{"compound": "AuAsS", "space_group": "Pca2₁", "system": "temperature: 600 K", "method": "r2SCAN+rVV10", "median mean free path of heat-carrying phonons [nm]": 46, "median phonon group velocity (heat-carrying modes) [km/s]": 2.1, "κ-weighted median phonon relaxation time [ps]": 22}
{"compound": "Mg₂In₂Te₅", "space_group": "P-3m1", "method": "r2SCAN+rVV10", "square root of the per-axis mean-square displacement (MSD) of Mg at 0 K [Å]": 0.069, "square root of the per-axis mean-square displacement (MSD) of In at 0 K [Å]": 0.045, "square root of the per-axis mean-square displacement (MSD) of Te at 0 K [Å]": 0.044}
{"compound": "Li3LaAs2", "space_group": "P-3m1", "method": "DFT-r2SCAN", "constant-volume specific heat (Cv, 298 K) [J/g·K]": 0.432}
{"compound": "HgCd₂Se₂S", "space_group": "Cmc2₁", "method": "r2SCAN+rVV10", "formation energy relative to the convex hull [meV per atom]": 29, "crystal binding energy relative to isolated atoms [eV atom⁻¹]": 2.54, "ρ [g/cc]": 6.21, "ΔH_f (incl. SOC) [eV atom⁻¹]": -0.562}
{"compound": "Cu₂MgSiSe₂S₂", "space_group": "Fmm2", "system": "holes", "method": "r2SCAN + spin-orbit coupling", "thermoelectric power at 900 K and a carrier density of 1e+18 cm⁻³ [μV K⁻¹]": 799, "thermoelectric power at 900 K and a carrier density of 1e+19 cm⁻³ [μV K⁻¹]": 600, "thermoelectric power at 900 K and a carrier density of 1e+20 cm⁻³ [μV K⁻¹]": 404, "thermoelectric power at 900 K and a carrier density of 1e+21 cm⁻³ [μV K⁻¹]": 218}
{"compound": "AgCuHgSiS4", "space_group": "I-4", "method": "DFT-r2SCAN", "elastic tensor component C16 [GPa]": -0.9}
{"compound": "Ta4NbW", "space_group": "P4/mmm", "method": "PBEsol + spin-orbit coupling", "bulk resistivity at room temperature [μΩ cm]": 15}
{"compound": "V₂O₅ (divanadium pentoxide)", "space_group": "C2/m", "method": "DFT-r2SCAN", "formation energy relative to the convex hull [meV per atom]": 13, "crystal binding energy relative to isolated atoms [eV atom⁻¹]": 5.83, "ρ [g/cc]": 3.38, "observed": "V2O5 (Pmmn): cohesive energy = 5.68 eV per atom (atomization enthalpy at 298 K, from measured heats, thermochemical cycle); V2O5 (rhombic, Pmmn): density = 3.357 g/cm³ (291 K)"}